Computed values

Compound & Space group & System & Method & Nearest-neighbour distance of N in the bulk, charge state 0 [angstrom] & net charge on the nitrogen atom from Löwdin population analysis, for the bulk defect with total charge 0 [e] & Hirshfeld magnetic moment of N in the bulk in charge state 0 [Bohr magnetons] & Relaxation volume in the bulk, charge state 0 [Å^3] \\
\hline
SiC & P63mc & interstitial N at the C core of the basal 90° Shockley partial, 4H polytype, Burgers vector 1/3⟨1-100⟩, line along ⟨11-20⟩, glide plane (0001), core structure: glide set, with the single-period reconstruction, one defect per 12.3 Å of line & r²SCAN & 1.38 & -0.73 & 0.10 & 11.5 \\